{"compound": "the 180° domain wall on (100) in tetragonal PbTiO3", "system": "at +1% biaxial strain across the polar axis", "method": "LDA on r2SCAN+rVV10 geometries", "remark": "not checked against measurements", "domain wall energy [mJ/m²]": 172.2}
{"compound": "short-circuited Al(001)/wurtzite AlN(0001)/Al(001) capacitor", "system": "thickness = 8 cation planes, misfit strain applied to the fcc Al electrodes, abrupt interfaces and a single domain assumed", "method": "r2SCAN+rVV10", "remark": "not checked against measurements; an electrode reconstructed", "normal component of the electric field within the film (negative if directed against the polarisation) [MV/cm]": 0.2}
{"compound": "rutile-type TiO2 with 1 Ba and 2 Ta substituted on the Ti sublattice per 8-formula-unit cell", "system": "minimum-energy configuration among those examined, no residual stress, sp. gr. Cm, rutile parent-cell axes (a ≤ b)", "method": "PBEsol on r2SCAN+rVV10 geometries", "remark": "not checked against measurements; the rutile cell is probably only metastable; the rutile cell is partly reconstructed", "mean Z*aa(Ba) [e]": 2.71, "avg. Ba Born effective charge (BEC, bb component) [e]": 2.71, "average Born effective charge of Ba along the c axis [e]": 3.21, "mean Z*aa(O) [e]": -2.42, "avg. O Born effective charge (BEC, bb component) [e]": -2.42, "average Born effective charge of O along the c axis [e]": -3.01}
{"compound": "Si(001)-(2×1), bare except at the reaction site", "system": "reaction SiCl2* → SiCl* + Cl* (decomposition of an adsorbed fragment; the group's Cl moves to a surface Si atom that is two bonds from its site) bridging the two atoms of one dimer (Si and Si), periodic surface cell, 2.36 nm²", "method": "r2SCAN+rVV10", "remark": "a state with two lone dangling bonds may have a lower, spin-polarized form", "d(Cl-Si) of the new bond, product [Å]": 2.08}
{"compound": "amorphous SiO2 surface bearing 4.1 OH per square nanometer", "system": "etch step (*O)3SiCl + Cl2(g) → (*O)2SiCl2 + *OCl (Cl2 breaking the Si-O back bond), Si center with bond distances of 1.61, 1.63 and 1.64 Å to O and 2.01 Å to Cl before reaction, 1.64 Å bond cleaved, 1.45 nm² simulation cell", "method": "transition-state theory on r2SCAN+rVV10", "remark": "this method missed its lab check on barriers; a lower path may exist; one patch of a glass that a learned potential made; one site of one small amorphous model; the surface is metastable, as it has a lower form", "log10 of the reaction rate per free site in s⁻¹ from the gas phase at 1 Torr and 25 °C": -40.4, "log10 of the reaction rate per free site in s⁻¹ from the gas phase at 1 Torr and 250 °C": -21.9, "log10 of the reaction rate per free site in s⁻¹ from the gas phase at 1 Torr and 600 °C": -12.0, "log₁₀ of the surface reaction rate constant k (s⁻¹) from the adsorbed state at 25 °C": -37.9, "log₁₀ of the surface reaction rate constant k (s⁻¹) from the adsorbed state at 250 °C": -16.5, "log₁₀ of the surface reaction rate constant k (s⁻¹) from the adsorbed state at 600 °C": -5.1}
{"compound": "amorphous-phase InGaZnO4", "system": "O atom (bonded to 1 In, 1 Ga and 1 Zn at 1.85 to 2.07 Å), quenched, defect-free, sample ID 4", "method": "HSE06 on r2SCAN geometries", "remark": "such values missed their lab check; a learned potential made the glass", "¹⁷O NMR quadrupolar coupling parameter C_Q [MHz]": -4.16}
{"compound": "B4C", "space_group": "Cm", "system": "iron at an interstitial site", "method": "HSE06", "remark": "a lower state may be missing; less sure for a partly filled d or f shell; the host's gap may be too narrow; this method missed its lab check", "(+2/+1) CTL above the VBM [eV]": 0.50, "(+2/+1) CTL below the CBM [eV]": 3.29, "(+1/0) CTL above the VBM [eV]": 1.99, "(+1/0) CTL below the CBM [eV]": 1.81, "(0/−1) CTL above the VBM [eV]": 3.01, "(0/−1) CTL below the CBM [eV]": 0.79}
{"compound": "a free-standing (001) film of 4 cation layers cut from polar orthorhombic (Pca21) ZrO2", "system": "polar axis c, with 2 H2O taken up on each face and 1 × (H⁺ taken off on the positive face and H⁺ added on the negative face) per 27 Å² cell", "method": "HSE06 on r2SCAN+rVV10 geometries", "remark": "this method missed its lab check; sensitive to the arrangement of H; the k-mesh can miss a band edge", "bulk-referenced ionization potential of the positively polarized surface [eV]": 6.86, "bulk-based ionization potential (IP) of the negative polar face [eV]": 6.39}
{"compound": "BF2 on B-precovered Mo(321) (23.4 B/nm²)", "system": "cell cross-section 1.11 nm^2", "method": "optB88-vdW//rev-vdW-DF2", "remark": "the same calculation in rev-vdW-DF2 missed its lab check on clean surfaces; the layer has a lower arrangement that the search missed", "energy of formation from HF(g), BH3(g) and H2(g) [eV]": -3.75, "change in adsorption energy relative to the clean surface (positive = weaker binding) [eV]": -0.18}
{"compound": "baddeleyite-type HfO2", "system": "tungsten at an interstitial site", "method": "HSE06", "remark": "a lower state may be missing; this method missed its lab check on levels", "ZPL (h⁺ capture at q = +2) [eV]": 3.14, "dFC (hole capture, initial charge state +2) [eV]": 0.89, "mean phonon energy Eph for capture of a hole by the +2 charge state [meV]": 59, "lower-bound estimate of the Huang–Rhys parameter S for hole trapping in charge state +2": 15.2, "crossing-point barrier for nonradiative multiphonon hole capture by the center in charge state +2 [eV]": 1.42, "luminescence peak if a centre of charge +2 captures a hole radiatively [eV]": 2.25}
{"compound": "SiH3 adsorbed on Si-terminated C54-TiSi2(111) precovered with 8.8 Br per nm²", "system": "1.36 nm² cell", "method": "rev-vdW-DF2", "remark": "the surface itself rearranges; an adsorbed state may be short-lived; the layer has a lower arrangement that the search missed; the search may have missed a lower arrangement of the layer; may include a further rebuilding of the surface; the layer is metastable", "net adsorbate charge (Bader partitioning of the electron density) [e]": 0.10, "ΔΦ_ads [eV]": 0.05, "maximum harmonic vibrational wavenumber of the adsorbate [cm-1]": 2188}
{"compound": "gaseous AlH(iPr)", "system": "name: hydrido(isopropyl)aluminium", "method": "PBE0-D3(BJ)//ωB97X-D3(BJ)", "IE_ad [eV]": 6.51}
{"compound": "monoclinic (P21/c) ZrO2 with S on 6.25% of the anion sites", "system": "fully relaxed Zr32O60S4 supercell", "method": "PBEsol", "remark": "not checked against measurements", "short lattice constant of the pseudocubic cell [Å]": 5.176, "intermediate pseudocubic lattice parameter [Å]": 5.226, "maximum pseudocubic lattice parameter [Å]": 5.303}
{"compound": "phenol adsorbed on fluorinated α-Al2O3(0001), with 15.3 bridging F per nm²", "system": "molecular adsorption, coverage 0.73 nm⁻²", "method": "RPBE-D3//r2SCAN+rVV10", "remark": "not checked against measurements", "E_ads (negative for stable adsorption) [eV]": -0.41}
{"compound": "substitutional I on one Si site 0.5 Å below the Si-terminated (112) surface of tetragonal WSi2", "system": "off-site relaxation of I", "method": "rev-vdW-DF2", "remark": "this method missed its lab check on pure metals", "ΔE for host + HI(g) → host with I replacing one Si + ½ H2(g) + Si(s) [eV]": -0.72, "segregation energy E_seg with respect to the same type of site at a depth of 4.4 Å (negative if this site is favoured) [eV]": -4.74}
{"compound": "charge-compensated Be-doped tetragonal HfO2 (P42/nmc) with Be on 3.12% of cation sites and vacancies on 1.56% of O sites", "system": "polar-phase (111) in-plane lattice, ε∥ = +2%, this phase in its lowest-energy epitaxial orientation, single quasirandom Hf31BeO63 supercell", "method": "r2SCAN+rVV10", "remark": "not checked against measurements; the tetragonal cell is distorted, and is tetragonal only on average", "short lattice constant of the pseudocubic cell [Å]": 5.054, "intermediate pseudocubic lattice parameter [Å]": 5.107, "maximum pseudocubic lattice parameter [Å]": 5.182}